Computed values

VGeO₄ (110) (I4₁md), 4.4 Å film by LDA+U -> magnetization M 0.2 μB/atom
NiBi₂O₆ (001) (P4₂/mnm), 14.7 Å film by SOGGA -> magnetization M 0.1 μB/atom